Calculated properties

According to transition-state theory on rev-vdW-DF2//r²SCAN+rVV10, tricarbonyl(trimethylenemethane)ruthenium adsorbed on a full inhibitor layer of aniline (bound by aniline + OH* → C6H6N* + H2O; 4.3 per nm²), less one molecule per cell, on a-InGaZnO₄ (6.9 OH/nm²) (1.16 nm² cell, gas at 10 Pa) (remark: not checked against measurements; one patch of a glass that a learned potential made; the slab has a lower form; with estimated vibrations) has a lg θeq for molecular adsorption at 250 °C, with no reactions considered of -9.0.
At the transition-state theory on optB88-vdW//r²SCAN+rVV10 level, bis(ethylcyclopentadienyl)ruthenium adsorbed on Si-OH/Ge-H-terminated Si₀.₅Ge₀.₅(100), every dimer having OH on its Si and H on its Ge, on alternate sides of the row (1.22 nm² cell, gas at 10 Pa) (remark: not checked against measurements; one random arrangement of the alloy) shows a lg θeq for molecular adsorption at 250 °C, with no reactions considered of -3.4.
According to transition-state theory on optB88-vdW//r²SCAN+rVV10, HfCl4 adsorbed on a full inhibitor layer of butylphosphonic acid (bound by BuPO3H2 → PC4H10O3* + ½ H2; 5.4 per nm²) on clean Co(0001) surface (1.47 nm² cell, gas at 10 Pa) (remark: not checked against measurements; with estimated vibrations) has a lg θeq for molecular adsorption at 250 °C, with no reactions considered of -9.1.
According to transition-state theory on HSE06-D3(BJ)//r²SCAN+rVV10, dicarbonyl(cyclopentadienyl)(ethyl)ruthenium adsorbed on a full inhibitor layer of acetic acid (bound by AcOH + OH* → C2H3O2* + H2O; 3.4 per nm²) on a-SiO₂ (4.1 OH/nm²) (1.45 nm² cell, gas at 10 Pa) (remark: not checked against measurements; one patch of a glass that a learned potential made; the slab has a lower form; with estimated vibrations) has a lg θeq for molecular adsorption at 250 °C, with no reactions considered of -7.6.
At the transition-state theory on rev-vdW-DF2//r²SCAN+rVV10 level, MoCl5 adsorbed on a full inhibitor layer of HCOOH (bound by HCOOH → CHO2* + ½ H2; 7.4 per nm²) on clean W(110) surface (1.48 nm² cell, gas at 10 Pa) (remark: not checked against measurements; with estimated vibrations) shows a lg θeq for molecular adsorption at 400 °C, with no reactions considered of -2.6.
At the transition-state theory on ωB97M-V//r²SCAN+rVV10 level, (cyclopentadienyl)tris(dimethylamido)zirconium adsorbed on a full inhibitor layer of aniline (bound by aniline + OH* → C6H6N* + H2O; 4.2 per nm²) on a-HfO₂ (6.7 OH/nm²) (1.19 nm² cell, gas at 10 Pa) (remark: not checked against measurements; one patch of a glass that a learned potential made; with estimated vibrations) shows a lg θeq for molecular adsorption at 250 °C, with no reactions considered of -7.7.
At the transition-state theory on HSE06-D3(BJ)//r²SCAN+rVV10 level, MoOCl4 adsorbed on Si(100)-2×1 fully covered by H–Si–Si–NH₂ dimers with the same orientation along the row (1.18 nm² cell, gas at 10 Pa) (remark: not checked against measurements; an electron probably moves on adsorption) shows a lg θeq for molecular adsorption at 250 °C, with no reactions considered of 0.0.
At the transition-state theory on optB88-vdW//r²SCAN+rVV10 level, tricarbonyl(trimethylenemethane)ruthenium adsorbed on β-Si₃N₄(0001) terminated with 6.0 Cl/nm² and 6.0 NH/nm² (1.50 nm² cell, gas at 10 Pa) (remark: not checked against measurements) shows a lg θeq for molecular adsorption at 250 °C, with no reactions considered of -9.1.
At the transition-state theory on HSE06-D3(BJ)//r²SCAN+rVV10 level, MoCl5 adsorbed on a full inhibitor layer of trimethoxy(propyl)silane (bound by Si(nPr)(OMe)3 + H* → SiC5H13O2* + CH4O; 2.3 per nm²), less one molecule per cell, on hydroxylated monoclinic ZrO2(-111), with 4.5 bridging OH per nm² (1.33 nm² cell, gas at 10 Pa) (remark: not checked against measurements; with estimated vibrations) shows a lg θeq for molecular adsorption at 400 °C, with no reactions considered of -0.6.
At the transition-state theory on rev-vdW-DF2//r²SCAN+rVV10 level, bis(acetylacetonato)dioxomolybdenum adsorbed on model native oxide of Cu: Cu₂O(100), bridging OH coverage 5.6 per nm² (1.43 nm² cell, gas at 10 Pa) (remark: not checked against measurements; crowded by its periodic images) shows a lg θeq for molecular adsorption at 250 °C, with no reactions considered of -6.3.
At the transition-state theory on r²SCAN+rVV10 level, HfCl4 adsorbed on a full inhibitor layer of phenol (bound by phenol → C6H5O* + ½ H2; 4.7 per nm²) on bare Cu(111) (1.48 nm² cell, gas at 10 Pa) (remark: not checked against measurements; with estimated vibrations) shows a lg θeq for molecular adsorption at 250 °C, with no reactions considered of -9.7.
At the transition-state theory on rev-vdW-DF2//r²SCAN+rVV10 level, tricarbonyl(trimethylenemethane)ruthenium adsorbed on a full inhibitor layer of iodoethane (bound by EtI → C2H5* + I*; 1.7 per nm²) on clean (100)-oriented TiN surface (1.78 nm² cell, gas at 10 Pa) (remark: not checked against measurements; its electronic state is in doubt; with estimated vibrations) shows a lg θeq for molecular adsorption at 250 °C, with no reactions considered of -4.8.
According to transition-state theory on optB88-vdW//r²SCAN+rVV10, MoO2Cl2 adsorbed on GaN(0001), with OH on three in four of the top Ga atoms and H2O on the rest (1.05 nm² cell, gas at 10 Pa) (remark: not checked against measurements; includes a rearrangement of the surface; the polar slab has an unscreened field; the slab has a lower form) has a lg θeq for molecular adsorption at 250 °C, with no reactions considered of -3.4.
At the transition-state theory on r²SCAN+rVV10 level, MoF6 adsorbed on a full inhibitor layer of butanethiol (bound by BuSH → C4H9S* + ½ H2; 5.9 per nm²), less one molecule per cell, on clean Mo(110) surface (1.54 nm² cell, gas at 10 Pa) (remark: not checked against measurements; with estimated vibrations) shows a lg θeq for molecular adsorption at 400 °C, with no reactions considered of 0.0.
At the transition-state theory on r²SCAN+rVV10 level, aniline adsorbed on bare cubic TaN(100), distorted (1.54 nm² cell, gas at 10 Pa) (remark: not checked against measurements; a structure isn't fully relaxed; the ideal slab's distortion is peculiar to this cell) shows a lg θeq for molecular adsorption at 250 °C, with no reactions considered of 0.0.
According to transition-state theory on rev-vdW-DF2//r²SCAN+rVV10, bis(ethylcyclopentadienyl)ruthenium adsorbed on a full inhibitor layer of bis(dimethylamino)dimethylsilane (bound by SiMe2(NMe2)2 + H* → SiC4H12N* + C2H7N; 2.0 per nm²), less one molecule per cell, on amorphous MoO₃ with 4.1 OH/nm² (model of the native oxide on Mo) (1.46 nm² cell, gas at 10 Pa) (remark: not checked against measurements; one patch of a glass that a learned potential made; the adsorbed precursor is ionized, so this holds only at about one per cell; with estimated vibrations) has a lg θeq for molecular adsorption at 250 °C, with no reactions considered of -6.8.
According to transition-state theory on optB88-vdW//r²SCAN+rVV10, tricarbonyl(trimethylenemethane)ruthenium adsorbed on a full inhibitor layer of 1-hexene (bound by BuCHCH2 → C6H11* + ½ H2; 4.4 per nm²) on clean Ru(0001) surface (1.57 nm² cell, gas at 10 Pa) (remark: not checked against measurements; with estimated vibrations) has a lg θeq for molecular adsorption at 250 °C, with no reactions considered of -7.4.
At the transition-state theory on optB88-vdW//r²SCAN+rVV10 level, MoO2Cl2 adsorbed on a full inhibitor layer of butylphosphonic acid (bound by BuPO3H2 → PC4H10O3* + H*; 3.8 per nm²), less one molecule per cell, on pristine C54-TiSi₂(001) (1.57 nm² cell, gas at 10 Pa) (remark: not checked against measurements; the slab has a lower form; with estimated vibrations) shows a lg θeq for molecular adsorption at 400 °C, with no reactions considered of -2.9.
According to transition-state theory on optB88-vdW//r²SCAN+rVV10, MoO2Cl2 adsorbed on a full inhibitor layer of aniline (bound by aniline + OH* → C6H6N* + H2O; 3.6 per nm²), less one molecule per cell, on wz-CoO(0001) with 5.7 bridging OH nm⁻², as a model of the native oxide on cobalt (1.40 nm² cell, gas at 10 Pa) (remark: not checked against measurements; this method nearly closes the oxide's gap; with estimated vibrations) has a lg θeq for molecular adsorption at 400 °C, with no reactions considered of 0.0.